r2SCAN predicts that the (001) surface of Cu2MgSnS4 (space group I-42m) (ending in half a plane of Cu over 2 S, from the bulk band edges) has an electron affinity χ of 4.41 eV.

r2SCAN+U gives the (1 0 0) surface plane of LaMoO₄ (space group No. 63) (top layer LaMoO₄, then LaMoO₄, from the bulk band edges) an electron affinity χ of 3.36 eV.

HSE06 gives the (0 0 1) surface plane of thortveitite-type indium pyrosilicate (top layer half a plane of In, then 2 O, from the bulk band edges) an electron affinity χ of 4.21 eV.

r2SCAN predicts that the (1 1 1) surface plane of cubic double perovskite strontium magnesium tungstate (top layer half a plane of Mg, then SrO₃, from the bulk band edges) has an electron affinity χ of 1.00 eV.